Computed values

We ran hybrid DFT (HSE06) on rhombohedral S1 Sb2 Te2 in No. 166 (remark: without spin-orbit coupling) and found that its calculated band gap is 0.34 eV.